First-principles data

orthorhombic ordered Zr1.5Ti1.5Te2 [Amm2]
functional: DFT-LDA
calculated energy gap: 0.0 eV

rhombohedral MgAsO3 [R-3]
functional: TASK
calculated energy gap: 2.7 eV

CuAlSSe [Cc]
functional: DFT (PBEsol)
directional harmonic mean hole mass ⟨1/mh*⟩⁻¹: 0.450 m_e
Voigt–Reuss–Hill shear modulus: 32.78 GPa
VRH Young's modulus: 86.74 GPa
highest zone-center phonon frequency of the computed cell: 424.0 cm-1
Hill-averaged Poisson ratio: 0.323
polycrystalline P-wave velocity: 5.417 km/s

tetragonal HfTiHg [P4/nmm]
functional: vdW-DF-cx
remark: doubtful: it includes the strain energy of another functional's geometry
enthalpy of formation: -0.2 eV/atom